crystal	symmetry	theory	cell volume per atom [Å³ per atom]
Cs₂InBiBr₆ (cesium indium bismuth bromide)	Fm3̄m	PBE	42.9
In₃Ga₂As₅ (indium gallium arsenide)	Cm	PET-OMAD-S (machine-learned potential)	25.9